CdK₂F₂Br₂ (space group P4/mmm, No. 123); SevenNet-l3i5+D3(BJ) (machine-learned potential); elastic stiffness c11: 52.65 GPa; elastic stiffness c12: 16.31 GPa; elastic stiffness c13: 4.00 GPa; elastic stiffness c33: 23.16 GPa; elastic stiffness c44: -1.36 GPa